Computed values

the Σ7 (321)[-111] symmetric tilt grain boundary in rock-salt ZrN by RPBE (remark: not checked against measurements) → interfacial energy of the grain boundary 2.087 J m⁻²
2H-phase WS$_{2}$ (P63/mmc) with 6.25% substitution of As for S (dopant density 2.3×10²¹ cm⁻³), layered bulk, neutral dopants in a periodic supercell, undoped r2SCAN+rVV10 lattice parameters, without SOC by LAK on r²SCAN+rVV10 geometries (remark: the same calculation in HSE06 missed its lab check) → rigid-band optical effective mass of the undoped host along the c axis at the same hole density 1.09 m_0, hole optical effective mass perpendicular to c from the rigid bands of the pristine host at equal carrier density 0.764 m_0
interface between SiO$_{2}$ and Si(001), Si dangling bond (backed by three Si, a model of the Pb1 centre) near the interface, 0.6 Å into the Si from interface 2, total charge 0, reaction: Si-H + H2O → Si-OH + H2 by DFT (r2SCAN) (remark: one path at one site in one model; not checked against measurements) → E$_{a}$ (forward) 1.51 eV
non-crystalline In-Ga oxide of metal composition In:Ga = 2:1, O atom (bonded to 3 In at 2.10 to 2.12 Å), quenched structure 1, no defects by r²SCAN with semicore states (remark: such values missed their lab check; a learned potential made the glass) → ¹⁷O quadrupolar coupling constant C_Q 4.33 MHz